At the r2SCAN level, an additional Cl atom in a-Ta₄N (mean of the model structures) (remark: not checked against measurements; a most stable site has a host atom moved to another place, and a lower one may have been missed; a learned potential made the glass) shows a ΔE_ZPE for the solution energy at the most stable site from Cl₂(g) of 0.03 eV and a zero-point correction to the activation energy of diffusion of 0.00 eV.
At the r2SCAN level, an extra F atom in amorphous Ta4N (mean over cells) (remark: not checked against measurements; a most stable site has a host atom moved to another place, and a lower one may have been missed; a learned potential made the glass) shows a ΔE_ZPE for the solution energy at the most stable site from F₂(g) of 0.02 eV and a zero-point correction to the activation energy of diffusion of 0.00 eV.